Computed values

We ran DFT (LDA) on CoTiCl6 in R-3, #148 and found that its magnetization M is 0.38 μB/atom.